Computed values

- BaSrWMoO8 in I-4: DD-RSH-CAM+SOC computed band gap 7.7 eV
- rhombohedral GaIn₂Al₂N₅ in No. 166: TASK computed band gap 2.8 eV
- orthorhombic Sn₂CN₄ in No. 41, +2.4% uniaxial strain along [001], other dimensions held: GGA-PBEsol computed band gap 1.6 eV
- SrBi2O4 in C2/m: HSE06+D3(BJ) computed band gap 3.7 eV
- Zr8Pt2AgAu in I4/mmm, -0.8% biaxial strain in the (100) plane: HSE06 hybrid DFT computed band gap 0.0 eV
- rhombohedral IrBaBr₆ in No. 166: HSE06 hybrid DFT computed band gap 0.0 eV
- tetragonal Co₂RuScC in No. 123, +2% biaxial strain in the (001) plane, other dimensions held: r2SCAN meta-GGA computed band gap 0.0 eV
- triclinic AlGaCdSSe₃ in No. 1, -2% biaxial strain in the (001) plane: HSE06 hybrid DFT computed band gap 3.0 eV
- CaSnSeTe in Pmm2: HSE06 hybrid DFT computed band gap 0.5 eV
- AuReO4 in I-4: mBEEF computed band gap 1.6 eV
- monoclinic ordered MgSe₀.₇₅Te₀.₂₅ in No. 8, +1% uniaxial strain along [010], other dimensions held: HSE06 hybrid DFT computed band gap 2.9 eV
- trigonal ordered GaTe₀.₅S₀.₅ in No. 164, +2.25% shear strain between [1-100] and [0001]: HSE06+D3 computed band gap 1.5 eV